First-principles data

PbCd3S2Se2 in I4/mmm, #139 by DFT (PBEsol) (remark: doubtful: the cell and its end members may not have kept one structure) -> energy of mixing from Pb2SSe and Cd2SSe in the P4/mmm structure 12.42 meV/atom